vacuum-separated ZrO2 (100) slab containing 6 cation planes and constructed from the non-centrosymmetric orthorhombic structure (space group Pca2_1), polar axis c, 1×2 cell, bare, doped with 1 Al for Zr and 1 F for O per 51 Å² cell, dopants in the middle layers / r2SCAN+rVV10 (remark: not checked against measurements; the doped film is only metastable) / shortest distance from Al to F: 1.92 Å / mean change in the bond vectors far from the dopants: 0.04 Å